Calculated properties

| Formula | Space group | Case | Functional | Remark | Effective formation energy at low temperature (stoichiometric crystal) [eV] |
|---|---|---|---|---|---|
| platinum silicide (PtSi) | No. 62 | native silicon interstitial (Siᵢ) | r2SCAN + dilute-defect thermodynamics | not checked against measurements; the crystal distorts easily, so it may depend on the cell; a host atom left its site as it relaxed | 4.39 |
| tantalum silicide (Ta₂Si) | No. 140 | silicon-on-tantalum antisite defect (Si_Ta) | PBEsol + dilute-defect thermodynamics | not checked against measurements | 2.50 |
| Cu₃Al intermetallic | No. 59 | aluminum vacancy (V_Al), with lattice parameters ordered a < b | r2SCAN + dilute-defect thermodynamics | not checked against measurements | 1.54 |
| Al₃Hf intermetallic | No. 139 | native aluminum interstitial (Alᵢ), D0₂₂ phase | PBEsol + dilute-defect thermodynamics | not checked against measurements; a host atom left its site as it relaxed | 1.08 |
| nickel silicide (Ni₂Si) | No. 62 | silicon-on-nickel antisite defect (Si_Ni), 4c Ni position, closest atom Si at 2.32 Å | RPBE + dilute-defect thermodynamics | not checked against measurements | 2.23 |
| rhodium silicide (RhSi) | No. 198 | rhodium-on-silicon antisite defect (Rh_Si) | RPBE + dilute-defect thermodynamics | not checked against measurements | 1.98 |
| Al4Ca | I4/mmm | Al vacancy, the 4d Al site | RPBE + dilute-defect thermodynamics | not checked against measurements; a host atom left its site as it relaxed | 0.55 |
| ScAl intermetallic | No. 221 | aluminum-on-scandium antisite defect (Al_Sc) | r2SCAN + dilute-defect thermodynamics | not checked against measurements | 1.20 |